Y5Sc3As4P4 (C2/m) by GGA-PBEsol → θD from elastic constants 408.9 K
CoCuSn2 (P-6m2), neutral Sn_{Cu}, 32-atom cell, μi = μi(pure element) by AM05 (remark: doubtful: it includes the strain energy of another functional's geometry) → energy of formation 0.66 eV
PdZn3 (Pm-3m), (111) slab, 4.4 Å slab by r2SCAN+rVV10 (remark: doubtful: it includes the strain energy of another functional's geometry) → γ_surf 1.23 J/m^2
MnAu4Ag (P4/mmm), (101) surface, 9.4 Å film by r2SCAN meta-GGA (remark: not the ground state) → γ_surf 1.25 J/m^2
WMo2SSe5 (Cm) by rev-vdW-DF2 → formation energy per atom -0.70 eV/atom
Sc3BiC (R-3m) by r2SCAN meta-GGA → mass per unit volume 6.236 g/cc, average nearest-neighbor distance ⟨dNN⟩ 2.468 Å, mean bond length at the C site for 6-fold coordination 2.280 Å
Zr3Ti3NiSb2 (P31m) by r2SCAN meta-GGA → average DOS within approximately ±0.4 eV of the Fermi level 0.896 states/eV per atom
ScNi2B2C (I4/mmm), (100) slab, 6.7 Å slab by vdW-DF3-opt2 → work function φ 4.64 eV